Relaxed structures from a DFT study of O on C's site at the C core of the 90° Shockley partial in SiC (F-43m)

They can include metastable forms and reference structures, such as a clean host or a free molecule. Learned potentials proposed many of the starting structures, and made any amorphous part.

The defect in the dipole's cell (C287OSi288), relaxed in r2SCAN:
576
Lattice="15.0888 -15.1411 0.0158 16.9147 15.1411 -0.0209 0 0 12.3218" pbc="T T T"
Si 17.458 -12.282 0.011
C 12.052 -10.413 0.01
Si 13.835 -9.777 0.009
C 8.439 -7.88 0.016
C 13.822 -7.883 0.006
Si 15.608 -7.255 0.006
C 15.644 -5.366 0.006
C 20.929 -5.383 0.006
Si 22.7 -4.787 0.023
Si 6.601 -4.691 0.012
Si 17.432 -4.737 0.003
C 22.753 -2.901 0.024
C 27.846 -2.915 0.007
C 6.523 -2.801 0.005
C 17.538 -2.849 0.001
Si 2.876 -2.187 0.012
Si 14.032 -2.203 0.002
C 2.615 -0.303 0.032
C 14.292 -0.321 0.003
Si 0.81 0.327 0.004
Si 6.051 0.363 0.017
C 16.275 2.198 0.002
C 27.266 2.16 0.005
Si 29.042 2.833 -0.006
Si 12.825 2.892 0
C 18.17 4.718 0.025
C 23.546 4.684 0.028
C 12.871 4.762 0.006
Si 25.349 5.333 0.003
Si 14.628 5.372 0.004
Si 19.952 5.353 0.007
C 9.345 7.241 -0.003
C 19.937 7.257 -0.012
Si 11.107 7.852 0.019
Si 21.752 7.896 -0.003
C 11.084 9.715 0.047
C 16.366 9.792 -0.008
C 21.728 9.795 -0.003
Si 12.826 10.358 0.006
Si 18.13 10.431 -0.003
C 18.03 12.309 -0.014
Si 14.468 12.915 -0.016
Si 10.914 0.498 0.137
Si 23.541 2.757 0.067
Si 16.37 7.945 0.056
Si 24.522 -2.324 0.171
C 25.056 -0.499 0.607
Si 8.814 0.505 1.166
C 26.59 -0.493 1.316
C 9.408 -2.732 1.448
C 13.051 -12.932 1.547
C 14.738 -10.405 1.548
C 20.033 -10.367 1.53
Si 16.506 -9.77 1.547
C 11.127 -7.886 1.547
C 16.491 -7.885 1.545
C 21.779 -7.883 1.537
Si 12.928 -7.253 1.548
Si 18.263 -7.252 1.544
Si 23.55 -7.295 1.55
C 12.965 -5.354 1.547
C 18.293 -5.371 1.544
C 7.547 -5.296 1.547
Si 20.068 -4.756 1.546
Si 9.367 -4.66 1.508
Si 14.771 -4.731 1.546
C 20.15 -2.873 1.541
C 14.878 -2.84 1.548
Si 11.338 -2.153 1.526
Si 16.696 -2.209 1.54
C 22.17 -0.381 1.489
C 16.937 -0.325 1.528
Si 18.759 0.3 1.501
Si 30.172 0.316 1.512
C 3.261 2.231 1.533
C 13.647 2.218 1.541
C 18.96 2.191 1.532
C 8.45 2.319 1.466
Si 15.423 2.84 1.541
Si 20.794 2.803 1.533
Si 4.984 2.905 1.516
Si 10.202 2.946 1.524
C 15.499 4.735 1.538
C 20.844 4.712 1.541
C 26.241 4.669 1.539
C 10.223 4.795 1.538
Si 6.7 5.402 1.507
Si 11.992 5.376 1.545
Si 17.278 5.366 1.544
C 17.295 7.261 1.512
C 22.655 7.255 1.544
Si 13.76 7.876 1.548
Si 19.072 7.895 1.543
C 13.717 9.751 1.546
C 19.039 9.791 1.534
Si 15.46 10.404 1.544
Si 20.823 10.437 1.537
C 15.37 12.286 1.524
Si 17.109 12.938 1.526
C 16.886 14.826 1.518
Si 14.813 -12.293 1.55
Si 11.129 -9.802 1.551
Si 7.541 -7.228 1.557
C 23.544 -5.447 1.559
Si 25.293 -4.838 1.625
C 3.823 -2.809 1.555
Si 21.924 -2.273 1.554
Si 26.964 -2.329 1.555
Si 5.611 -2.142 1.568
C 5.336 -0.255 1.613
C 11.756 -0.301 1.589
Si 3.481 0.347 1.564
Si 13.502 0.325 1.558
Si 26.266 2.729 1.552
Si 22.651 5.328 1.566
C 12.001 7.242 1.551
C 25.264 -2.995 1.715
C 24.382 2.108 1.657
Si 23.918 0.233 1.87
C 9.092 -0.277 2.893
Si 8.602 -2.103 3.021
C 29.277 -0.333 3.011
Si 21.338 0.268 3.02
Si 27.399 0.267 2.964
Si 7.58 2.947 3.014
C 7.583 4.802 3.042
C 15.714 -12.924 3.089
Si 17.465 -12.284 3.092
C 12.049 -10.42 3.088
C 17.396 -10.401 3.087
Si 13.833 -9.781 3.087
Si 19.151 -9.76 3.081
C 8.436 -7.882 3.095
C 13.822 -7.887 3.086
C 19.134 -7.889 3.083
Si 15.607 -7.257 3.085
Si 20.898 -7.275 3.08
Si 10.233 -7.229 3.083
C 15.645 -5.368 3.084
C 20.905 -5.419 3.085
C 10.255 -5.302 3.071
Si 22.67 -4.847 3.092
Si 12.08 -4.704 3.086
Si 17.432 -4.737 3.084
Si 6.652 -4.634 3.093
C 22.677 -3.021 3.09
C 17.535 -2.851 3.081
C 27.849 -2.903 3.102
C 12.164 -2.806 3.096
C 6.645 -2.667 3.091
Si 2.867 -2.193 3.089
Si 14.024 -2.193 3.091
Si 19.325 -2.227 3.078
C 2.622 -0.304 3.087
C 14.296 -0.31 3.112
C 19.547 -0.34 3.059
Si 0.822 0.327 3.071
Si 10.866 0.345 3.091
Si 16.104 0.32 3.084
C 11.015 2.236 3.059
C 16.285 2.21 3.078
C 21.656 2.158 3.096
C 27.241 2.165 3.065
C 5.823 2.352 3.068
Si 18.083 2.837 3.075
Si 29.031 2.822 3.06
Si 12.79 2.852 3.075
C 12.85 4.734 3.083
C 18.157 4.737 3.077
C 23.542 4.684 3.128
Si 25.348 5.33 3.086
Si 9.346 5.398 3.073
Si 14.62 5.359 3.084
Si 19.952 5.36 3.078
C 14.634 7.242 3.083
C 9.344 7.251 3.081
C 19.973 7.267 3.077
Si 11.113 7.846 3.101
Si 16.391 7.888 3.076
Si 21.768 7.909 3.085
C 11.094 9.698 3.129
C 16.362 9.773 3.076
C 21.76 9.832 3.075
Si 12.827 10.359 3.095
Si 18.125 10.413 3.077
C 18.025 12.3 3.064
Si 14.463 12.921 3.057
Si 6.015 0.502 3.215
Si 23.529 2.759 3.185
Si 24.356 -2.348 3.268
C 23.844 -0.514 3.732
Si 8.107 0.511 4.25
C 22.305 -0.503 4.404
C 26.733 -0.38 4.548
C 8.439 2.321 4.549
C 13.037 -12.936 4.622
Si 14.808 -12.298 4.627
C 14.734 -10.408 4.628
C 20.031 -10.363 4.63
Si 11.147 -9.779 4.629
Si 16.504 -9.773 4.627
C 11.136 -7.872 4.623
C 16.489 -7.888 4.626
C 21.782 -7.881 4.621
Si 18.26 -7.256 4.623
Si 23.552 -7.285 4.638
Si 7.54 -7.23 4.637
Si 12.933 -7.248 4.624
C 12.97 -5.353 4.622
C 18.288 -5.378 4.624
C 23.547 -5.43 4.645
C 7.547 -5.299 4.632
Si 20.061 -4.77 4.623
Si 9.364 -4.662 4.622
Si 14.775 -4.731 4.624
C 20.136 -2.897 4.621
C 3.806 -2.829 4.623
C 14.885 -2.843 4.624
C 9.402 -2.734 4.619
Si 21.906 -2.33 4.612
Si 26.959 -2.272 4.632
Si 16.698 -2.207 4.621
Si 5.575 -2.143 4.628
C 16.939 -0.32 4.621
Si 3.418 0.338 4.646
Si 13.436 0.337 4.647
Si 18.742 0.313 4.603
Si 30.151 0.313 4.57
C 3.254 2.231 4.622
C 13.637 2.22 4.621
C 18.948 2.205 4.617
Si 15.425 2.844 4.617
Si 20.772 2.819 4.621
Si 26.336 2.809 4.637
Si 4.979 2.91 4.62
Si 10.195 2.899 4.598
C 15.494 4.733 4.621
C 20.834 4.724 4.627
C 26.276 4.713 4.621
C 10.219 4.766 4.609
Si 22.644 5.343 4.649
Si 6.701 5.4 4.593
Si 11.988 5.368 4.626
Si 17.273 5.36 4.619
C 11.992 7.234 4.638
C 17.29 7.256 4.62
C 22.659 7.261 4.63
Si 13.75 7.864 4.627
Si 19.071 7.891 4.619
C 13.719 9.74 4.628
C 19.036 9.783 4.613
Si 15.464 10.399 4.616
Si 20.815 10.424 4.614
C 15.369 12.288 4.602
Si 17.109 12.935 4.602
C 16.888 14.827 4.584
Si 25.302 -4.828 4.684
C 25.279 -2.976 4.74
Si 11.296 -2.154 4.651
C 5.162 -0.281 4.682
C 11.575 -0.27 4.694
C 24.555 2.144 4.741
Si 24.986 0.26 4.954
C 7.825 -0.283 5.961
Si 21.511 0.259 6.048
Si 8.32 -2.137 6.093
C 19.635 -0.343 6.101
C 29.36 -0.336 6.126
Si 27.565 0.266 6.081
C 21.688 2.159 6.138
C 5.874 2.257 6.144
Si 7.589 2.934 6.102
C 7.581 4.79 6.128
Si 9.347 5.386 6.148
C 18.03 12.302 6.146
Si 14.469 12.912 6.142
C 15.708 -12.924 6.17
Si 17.458 -12.283 6.172
C 12.052 -10.413 6.17
C 17.395 -10.397 6.168
Si 13.835 -9.777 6.17
Si 19.149 -9.743 6.162
C 8.437 -7.879 6.178
C 13.822 -7.883 6.167
C 19.139 -7.87 6.163
Si 15.608 -7.254 6.166
Si 20.909 -7.256 6.161
Si 10.238 -7.239 6.165
C 15.645 -5.365 6.166
C 20.929 -5.383 6.167
C 10.27 -5.327 6.15
Si 22.701 -4.788 6.183
Si 6.6 -4.692 6.172
Si 12.09 -4.715 6.162
Si 17.432 -4.736 6.163
C 22.753 -2.902 6.185
C 27.846 -2.917 6.168
C 6.524 -2.801 6.166
C 12.194 -2.825 6.161
C 17.538 -2.848 6.161
Si 2.874 -2.191 6.171
Si 14.033 -2.2 6.163
Si 19.337 -2.224 6.153
C 2.614 -0.305 6.193
C 14.293 -0.316 6.164
Si 0.81 0.326 6.164
Si 16.092 0.32 6.154
Si 6.051 0.363 6.177
C 16.277 2.209 6.159
C 27.266 2.16 6.166
C 11.072 2.344 6.153
Si 18.077 2.839 6.154
Si 23.54 2.758 6.227
Si 29.042 2.833 6.154
Si 12.824 2.895 6.162
C 18.151 4.735 6.163
C 23.545 4.685 6.189
C 12.87 4.762 6.167
Si 25.348 5.334 6.165
Si 14.63 5.373 6.162
Si 19.946 5.357 6.17
C 9.346 7.24 6.159
C 14.641 7.252 6.169
C 19.963 7.257 6.164
Si 11.11 7.851 6.181
Si 16.396 7.893 6.166
Si 21.753 7.892 6.167
C 11.085 9.713 6.209
C 16.366 9.777 6.158
C 21.729 9.793 6.157
Si 12.827 10.356 6.166
Si 18.128 10.416 6.151
Si 24.522 -2.324 6.331
Si 10.914 0.498 6.299
C 25.056 -0.5 6.768
Si 8.814 0.505 7.327
C 26.59 -0.493 7.477
C 9.408 -2.732 7.609
C 8.45 2.319 7.627
C 13.051 -12.932 7.707
Si 14.813 -12.293 7.711
C 14.738 -10.405 7.709
C 20.033 -10.366 7.691
Si 11.129 -9.802 7.712
Si 16.506 -9.77 7.708
C 11.127 -7.886 7.707
C 16.492 -7.885 7.706
C 21.779 -7.883 7.699
Si 12.928 -7.253 7.708
Si 18.263 -7.252 7.704
Si 23.55 -7.295 7.711
Si 7.541 -7.228 7.721
C 12.965 -5.354 7.708
C 18.293 -5.371 7.704
C 23.545 -5.447 7.72
C 7.548 -5.296 7.708
Si 20.068 -4.756 7.706
Si 9.367 -4.66 7.669
Si 14.771 -4.732 7.706
C 20.151 -2.873 7.7
C 3.823 -2.809 7.716
C 14.878 -2.84 7.708
Si 21.924 -2.273 7.714
Si 26.964 -2.329 7.715
Si 11.338 -2.153 7.687
Si 16.696 -2.209 7.7
Si 5.61 -2.142 7.728
C 22.17 -0.381 7.65
C 16.937 -0.325 7.686
Si 3.481 0.347 7.724
Si 13.502 0.325 7.721
Si 18.759 0.3 7.656
Si 30.172 0.316 7.671
C 3.261 2.231 7.694
C 13.647 2.217 7.702
C 18.96 2.191 7.685
Si 26.266 2.729 7.713
Si 15.423 2.84 7.701
Si 20.794 2.803 7.695
Si 4.984 2.905 7.677
Si 10.202 2.946 7.686
C 15.499 4.735 7.708
C 20.844 4.712 7.705
C 26.241 4.669 7.699
C 10.223 4.795 7.699
Si 22.651 5.328 7.729
Si 6.7 5.402 7.668
Si 11.993 5.377 7.706
Si 17.278 5.365 7.699
C 12.002 7.242 7.723
C 17.295 7.26 7.731
C 22.655 7.255 7.715
Si 13.761 7.877 7.707
Si 19.072 7.894 7.698
C 13.717 9.751 7.712
C 19.039 9.791 7.698
Si 15.46 10.404 7.69
Si 20.823 10.437 7.694
C 15.37 12.286 7.684
Si 17.109 12.938 7.682
C 16.886 14.826 7.679
Si 25.293 -4.838 7.786
C 5.336 -0.255 7.774
C 11.756 -0.301 7.75
C 24.383 2.108 7.817
C 25.264 -2.995 7.876
Si 23.918 0.233 8.03
C 9.091 -0.277 9.054
Si 27.399 0.267 9.124
C 15.714 -12.923 9.249
C 12.049 -10.42 9.249
C 17.396 -10.401 9.247
Si 13.833 -9.781 9.248
Si 19.151 -9.76 9.242
C 13.822 -7.887 9.247
C 19.133 -7.889 9.243
Si 15.607 -7.257 9.246
Si 20.897 -7.275 9.241
Si 10.234 -7.23 9.244
C 15.645 -5.368 9.245
C 20.905 -5.418 9.246
C 10.255 -5.303 9.232
Si 12.08 -4.705 9.247
Si 17.431 -4.737 9.244
C 17.535 -2.852 9.241
Si 2.869 -2.189 9.248
Si 19.324 -2.228 9.237
Si 8.601 -2.104 9.182
C 2.623 -0.302 9.248
C 19.546 -0.341 9.216
C 29.277 -0.332 9.171
Si 0.822 0.328 9.231
Si 16.101 0.31 9.243
Si 21.338 0.268 9.181
C 11.015 2.236 9.221
C 16.283 2.198 9.236
C 27.241 2.165 9.225
C 5.823 2.353 9.229
Si 12.79 2.849 9.236
Si 18.086 2.81 9.238
Si 29.03 2.822 9.221
Si 7.58 2.948 9.175
C 12.851 4.734 9.245
C 18.175 4.718 9.216
C 7.583 4.802 9.203
Si 25.349 5.33 9.248
Si 9.346 5.399 9.235
Si 14.617 5.357 9.243
Si 19.959 5.356 9.24
C 9.343 7.252 9.244
Si 16.366 7.939 9.186
C 16.363 9.787 9.242
C 21.759 9.833 9.236
Si 18.127 10.428 9.23
C 18.025 12.306 9.224
Si 14.462 12.924 9.215
Si 17.465 -12.284 9.253
C 8.438 -7.882 9.257
Si 22.67 -4.846 9.253
Si 6.653 -4.634 9.253
C 22.676 -3.02 9.251
C 27.849 -2.901 9.263
C 12.163 -2.809 9.257
C 6.644 -2.668 9.252
Si 14.023 -2.196 9.252
C 14.295 -0.316 9.273
Si 10.865 0.345 9.253
C 21.658 2.158 9.256
Si 23.53 2.758 9.345
C 23.543 4.683 9.289
C 14.656 7.243 9.264
C 19.948 7.266 9.252
Si 11.111 7.848 9.264
Si 21.767 7.913 9.255
C 11.093 9.699 9.291
Si 12.825 10.362 9.255
Si 24.356 -2.348 9.429
Si 6.015 0.503 9.376
C 23.844 -0.514 9.893
Si 8.107 0.511 10.411
C 22.304 -0.503 10.565
C 26.733 -0.379 10.709
Si 30.151 0.314 10.731
C 8.439 2.321 10.71
C 16.888 14.829 10.745
C 13.037 -12.935 10.783
Si 14.808 -12.298 10.788
C 14.734 -10.408 10.789
C 20.031 -10.363 10.791
Si 11.147 -9.78 10.79
Si 16.504 -9.773 10.788
C 11.137 -7.873 10.784
C 16.488 -7.888 10.787
C 21.781 -7.881 10.782
Si 18.259 -7.256 10.784
Si 23.55 -7.284 10.799
Si 7.542 -7.231 10.798
Si 12.934 -7.249 10.785
C 12.97 -5.354 10.783
C 18.288 -5.378 10.785
C 23.546 -5.429 10.806
C 7.546 -5.3 10.793
Si 20.061 -4.769 10.784
Si 25.301 -4.827 10.845
Si 9.363 -4.663 10.783
Si 14.775 -4.732 10.785
C 20.135 -2.895 10.782
C 3.807 -2.824 10.784
C 14.884 -2.846 10.785
C 9.4 -2.736 10.78
Si 21.905 -2.33 10.773
Si 26.959 -2.27 10.793
Si 11.294 -2.157 10.812
Si 16.696 -2.21 10.782
Si 5.577 -2.14 10.789
C 5.163 -0.28 10.843
C 16.938 -0.324 10.782
Si 3.419 0.34 10.807
Si 13.43 0.327 10.808
Si 18.745 0.303 10.764
C 3.254 2.232 10.783
C 13.629 2.206 10.781
C 18.959 2.19 10.778
Si 15.42 2.813 10.778
Si 20.776 2.812 10.782
Si 26.337 2.809 10.798
Si 4.98 2.911 10.781
Si 10.195 2.9 10.759
C 15.463 4.712 10.783
C 20.834 4.722 10.788
C 26.277 4.713 10.782
C 10.221 4.767 10.77
Si 17.267 4.997 10.78
Si 22.647 5.341 10.81
Si 6.701 5.4 10.754
Si 11.991 5.369 10.787
C 11.994 7.236 10.799
C 22.659 7.259 10.791
O 17.291 7.507 10.781
Si 13.746 7.868 10.788
Si 19.14 7.951 10.78
C 13.72 9.743 10.789
C 19.034 9.802 10.774
Si 15.458 10.415 10.777
Si 20.824 10.433 10.775
C 15.368 12.295 10.763
Si 17.109 12.939 10.762
C 25.278 -2.975 10.901
C 11.571 -0.275 10.856
C 24.555 2.143 10.903
Si 24.986 0.26 11.115
C 7.825 -0.283 12.122
Si 21.51 0.259 12.209
Si 27.565 0.266 12.243
C 15.708 -12.924 12.331
C 17.395 -10.396 12.329
Si 19.149 -9.742 12.324
C 19.138 -7.87 12.324
Si 20.908 -7.255 12.323
Si 10.239 -7.239 12.325
C 10.269 -5.328 12.311
Si 12.089 -4.716 12.323
C 12.193 -2.827 12.322
Si 19.335 -2.225 12.316
Si 8.32 -2.137 12.254
C 19.634 -0.344 12.266
C 29.36 -0.335 12.287
Si 16.09 0.311 12.317
C 21.689 2.158 12.3
C 5.875 2.258 12.305
C 11.071 2.344 12.314
Si 18.078 2.813 12.312
Si 7.589 2.934 12.263
C 7.582 4.79 12.288
Si 9.347 5.386 12.308
C 14.663 7.253 12.309
